Calculated properties

* triclinic Zr$_{3}$Y$_{4}$O$_{12}$ (P1, no. 1): DFT (r2SCAN) rms displacement of Y along the a axis at 298 K 0.063 angstrom, Y rms displacement from equilibrium along b, ⟨u_b²⟩^(1/2), at 298 K 0.066 angstrom, root-mean-square displacement of yttrium along the c axis at 298 K 0.064 angstrom, rms displacement of Zr along the a axis at 298 K 0.060 angstrom, Zr rms displacement from equilibrium along b, ⟨u_b²⟩^(1/2), at 298 K 0.063 angstrom, root-mean-square displacement of zirconium along the c axis at 298 K 0.064 angstrom
* ScIn2S4 (Imma): DFT (r2SCAN) rms displacement of Sc along the a axis at 298 K 0.107 angstrom, Sc rms displacement from equilibrium along b, ⟨u_b²⟩^(1/2), at 298 K 0.114 angstrom, root-mean-square displacement of scandium along the c axis at 298 K 0.108 angstrom, rms displacement of In along the a axis at 298 K 0.115 angstrom, In rms displacement from equilibrium along b, ⟨u_b²⟩^(1/2), at 298 K 0.118 angstrom, root-mean-square displacement of indium along the c axis at 298 K 0.118 angstrom
* orthorhombic AlGaMnO$_{4}$ (Cmcm, no. 63): r2SCAN+U rms displacement of Al along the a axis at 298 K 0.075 angstrom, Al rms displacement from equilibrium along b, ⟨u_b²⟩^(1/2), at 298 K 0.065 angstrom, root-mean-square displacement of aluminum along the c axis at 298 K 0.072 angstrom, rms displacement of O along the a axis at 298 K 0.087 angstrom, O rms displacement from equilibrium along b, ⟨u_b²⟩^(1/2), at 298 K 0.073 angstrom, root-mean-square displacement of oxygen along the c axis at 298 K 0.080 angstrom
* BaCa2AgF8 (P-1): DFT (r2SCAN) rms displacement of Ca along the a axis at 298 K 0.097 angstrom, Ca rms displacement from equilibrium along b, ⟨u_b²⟩^(1/2), at 298 K 0.101 angstrom, root-mean-square displacement of calcium along the c axis at 298 K 0.097 angstrom, rms displacement of F along the a axis at 298 K 0.128 angstrom, F rms displacement from equilibrium along b, ⟨u_b²⟩^(1/2), at 298 K 0.124 angstrom, root-mean-square displacement of fluorine along the c axis at 298 K 0.122 angstrom
* orthorhombic dysprosium chromite (Pnma, no. 62): r2SCAN+U rms displacement of Dy along the a axis at 298 K 0.058 angstrom, Dy rms displacement from equilibrium along b, ⟨u_b²⟩^(1/2), at 298 K 0.064 angstrom, root-mean-square displacement of dysprosium along the c axis at 298 K 0.064 angstrom, rms displacement of Cr along the a axis at 298 K 0.052 angstrom, Cr rms displacement from equilibrium along b, ⟨u_b²⟩^(1/2), at 298 K 0.052 angstrom, root-mean-square displacement of chromium along the c axis at 298 K 0.053 angstrom
* tetragonal PtCaSi$_{3}$ (I4mm, no. 107): DFT (r2SCAN) root-mean-square displacement of calcium along the c axis at 298 K 0.094 angstrom, u$_{rms}$,⊥c(Ca, 298 K) 0.095 angstrom, root-mean-square displacement of platinum along the c axis at 298 K 0.068 angstrom, u$_{rms}$,⊥c(Pt, 298 K) 0.072 angstrom, root-mean-square displacement of silicon along the c axis at 298 K 0.077 angstrom, u$_{rms}$,⊥c(Si, 298 K) 0.093 angstrom
* tetragonal Al$_{2}$CuAsSe$_{2}$ (I-4m2, no. 119): DFT (r2SCAN) root-mean-square displacement of copper along the c axis at 298 K 0.132 angstrom, u$_{rms}$,⊥c(Cu, 298 K) 0.128 angstrom, root-mean-square displacement of aluminum along the c axis at 298 K 0.095 angstrom, u$_{rms}$,⊥c(Al, 298 K) 0.093 angstrom, root-mean-square displacement of arsenic along the c axis at 298 K 0.089 angstrom, u$_{rms}$,⊥c(As, 298 K) 0.086 angstrom
* orthorhombic ordered Mg$_{2.5}$Zn$_{0.5}$N$_{2}$ (Pmmn, no. 59): DFT (r2SCAN) rms displacement of N along the a axis at 298 K 0.072 angstrom, N rms displacement from equilibrium along b, ⟨u_b²⟩^(1/2), at 298 K 0.079 angstrom, root-mean-square displacement of nitrogen along the c axis at 298 K 0.068 angstrom
* rhombohedral Sr$_{6}$CdSnB$_{6}$O$_{18}$ (R-3, no. 148): DFT (r2SCAN) root-mean-square displacement of boron along the c axis at 298 K 0.077 angstrom, u$_{rms}$,⊥c(B, 298 K) 0.081 angstrom, root-mean-square displacement of oxygen along the c axis at 298 K 0.088 angstrom, u$_{rms}$,⊥c(O, 298 K) 0.097 angstrom
* NbMnGe (P-62m): DFT (r2SCAN) root-mean-square displacement of niobium along the c axis at 298 K 0.063 angstrom, u$_{rms}$,⊥c(Nb, 298 K) 0.064 angstrom, root-mean-square displacement of manganese along the c axis at 298 K 0.081 angstrom, u$_{rms}$,⊥c(Mn, 298 K) 0.067 angstrom, root-mean-square displacement of germanium along the c axis at 298 K 0.064 angstrom, u$_{rms}$,⊥c(Ge, 298 K) 0.068 angstrom
* rhombohedral Al$_{2}$NiGeO$_{6}$ (R3, no. 146): r2SCAN+U root-mean-square displacement of nickel along the c axis at 298 K 0.060 angstrom, u$_{rms}$,⊥c(Ni, 298 K) 0.055 angstrom, root-mean-square displacement of aluminum along the c axis at 298 K 0.058 angstrom, u$_{rms}$,⊥c(Al, 298 K) 0.056 angstrom, root-mean-square displacement of germanium along the c axis at 298 K 0.051 angstrom, u$_{rms}$,⊥c(Ge, 298 K) 0.049 angstrom
* Nd4N2Se3 (C2/c): DFT (r2SCAN) rms displacement of Se along the a axis at 298 K 0.088 angstrom, Se rms displacement from equilibrium along b, ⟨u_b²⟩^(1/2), at 298 K 0.089 angstrom, root-mean-square displacement of selenium along the c axis at 298 K 0.109 angstrom
* Sr2SeS (R-3m): r2SCAN+rVV10 root-mean-square displacement of strontium along the c axis at 298 K 0.093 angstrom, u$_{rms}$,⊥c(Sr, 298 K) 0.093 angstrom, root-mean-square displacement of selenium along the c axis at 298 K 0.092 angstrom, u$_{rms}$,⊥c(Se, 298 K) 0.093 angstrom, root-mean-square displacement of sulfur along the c axis at 298 K 0.094 angstrom, u$_{rms}$,⊥c(S, 298 K) 0.094 angstrom
* orthorhombic TiHf$_{3}$Ba$_{4}$O$_{12}$ (Amm2, no. 38): DFT (r2SCAN) rms displacement of Ti along the a axis at 298 K 0.055 angstrom, Ti rms displacement from equilibrium along b, ⟨u_b²⟩^(1/2), at 298 K 0.076 angstrom, root-mean-square displacement of titanium along the c axis at 298 K 0.067 angstrom, rms displacement of O along the a axis at 298 K 0.087 angstrom, O rms displacement from equilibrium along b, ⟨u_b²⟩^(1/2), at 298 K 0.089 angstrom, root-mean-square displacement of oxygen along the c axis at 298 K 0.089 angstrom
* orthorhombic TaSr$_{2}$Li$_{3}$N$_{4}$ (Pnnm, no. 58): DFT (r2SCAN) rms displacement of Li along the a axis at 298 K 0.113 angstrom, Li rms displacement from equilibrium along b, ⟨u_b²⟩^(1/2), at 298 K 0.110 angstrom, root-mean-square displacement of lithium along the c axis at 298 K 0.115 angstrom, rms displacement of Sr along the a axis at 298 K 0.085 angstrom, Sr rms displacement from equilibrium along b, ⟨u_b²⟩^(1/2), at 298 K 0.090 angstrom, root-mean-square displacement of strontium along the c axis at 298 K 0.102 angstrom
* monoclinic SrCu(OH)$_{4}$·H$_{2}$O (P2/c, no. 13): DFT (r2SCAN) rms displacement of O along the a axis at 298 K 0.122 angstrom, O rms displacement from equilibrium along b, ⟨u_b²⟩^(1/2), at 298 K 0.117 angstrom, root-mean-square displacement of oxygen along the c axis at 298 K 0.138 angstrom, rms displacement of H along the a axis at 298 K 0.166 angstrom, H rms displacement from equilibrium along b, ⟨u_b²⟩^(1/2), at 298 K 0.180 angstrom, root-mean-square displacement of hydrogen along the c axis at 298 K 0.231 angstrom
* rhombohedral TaCu$_{3}$Se$_{3}$S (R3m, no. 160): DFT (r2SCAN) root-mean-square displacement of copper along the c axis at 298 K 0.124 angstrom, u$_{rms}$,⊥c(Cu, 298 K) 0.119 angstrom, root-mean-square displacement of tantalum along the c axis at 298 K 0.082 angstrom, u$_{rms}$,⊥c(Ta, 298 K) 0.080 angstrom, root-mean-square displacement of selenium along the c axis at 298 K 0.106 angstrom, u$_{rms}$,⊥c(Se, 298 K) 0.098 angstrom
* Z-phase NbCrN: DFT (r2SCAN) root-mean-square displacement of chromium along the c axis at 298 K 0.050 angstrom, u$_{rms}$,⊥c(Cr, 298 K) 0.058 angstrom, root-mean-square displacement of niobium along the c axis at 298 K 0.054 angstrom, u$_{rms}$,⊥c(Nb, 298 K) 0.049 angstrom, root-mean-square displacement of nitrogen along the c axis at 298 K 0.063 angstrom, u$_{rms}$,⊥c(N, 298 K) 0.057 angstrom
* hexagonal AuYGe (P6$_{3}$mc, no. 186): DFT (r2SCAN) root-mean-square displacement of yttrium along the c axis at 298 K 0.081 angstrom, u$_{rms}$,⊥c(Y, 298 K) 0.096 angstrom, root-mean-square displacement of gold along the c axis at 298 K 0.145 angstrom, u$_{rms}$,⊥c(Au, 298 K) 0.085 angstrom, root-mean-square displacement of germanium along the c axis at 298 K 0.104 angstrom, u$_{rms}$,⊥c(Ge, 298 K) 0.078 angstrom
* trigonal Ag$_{2}$CaTe$_{2}$ (P-3m1, no. 164): r2SCAN+rVV10 root-mean-square displacement of silver along the c axis at 298 K 0.151 angstrom, u$_{rms}$,⊥c(Ag, 298 K) 0.171 angstrom, root-mean-square displacement of calcium along the c axis at 298 K 0.136 angstrom, u$_{rms}$,⊥c(Ca, 298 K) 0.129 angstrom, root-mean-square displacement of tellurium along the c axis at 298 K 0.117 angstrom, u$_{rms}$,⊥c(Te, 298 K) 0.122 angstrom
* monoclinic C$_{4}$H$_{8}$Cl$_{2}$NpO$_{3}$ (C2/c, no. 15): r2SCAN+rVV10 rms displacement of C along the a axis at 298 K 0.176 angstrom, C rms displacement from equilibrium along b, ⟨u_b²⟩^(1/2), at 298 K 0.155 angstrom, root-mean-square displacement of carbon along the c axis at 298 K 0.210 angstrom, rms displacement of O along the a axis at 298 K 0.150 angstrom, O rms displacement from equilibrium along b, ⟨u_b²⟩^(1/2), at 298 K 0.172 angstrom, root-mean-square displacement of oxygen along the c axis at 298 K 0.164 angstrom
* Zr5GaSn3 (P63/mcm): DFT (r2SCAN) root-mean-square displacement of zirconium along the c axis at 298 K 0.072 angstrom, u$_{rms}$,⊥c(Zr, 298 K) 0.072 angstrom, root-mean-square displacement of gallium along the c axis at 298 K 0.081 angstrom, u$_{rms}$,⊥c(Ga, 298 K) 0.074 angstrom, root-mean-square displacement of tin along the c axis at 298 K 0.080 angstrom, u$_{rms}$,⊥c(Sn, 298 K) 0.070 angstrom
* tetragonal CuBaAsS$_{4}$ (I-4, no. 82): r2SCAN+rVV10 root-mean-square displacement of sulfur along the c axis at 298 K 0.180 angstrom, u$_{rms}$,⊥c(S, 298 K) 0.130 angstrom
* monoclinic uranyl metaborate (C2/c, no. 15): r2SCAN+rVV10 rms displacement of O along the a axis at 298 K 0.101 angstrom, O rms displacement from equilibrium along b, ⟨u_b²⟩^(1/2), at 298 K 0.099 angstrom, root-mean-square displacement of oxygen along the c axis at 298 K 0.134 angstrom